Simulation summary

MgS₄Y₂ (space group #36), neutral fluorine in an interstitial position (Fᵢ), 42-atom cell, from the pure elements by PET-MAD-S 1.6 (machine-learned potential) → formation energy -2.76 eV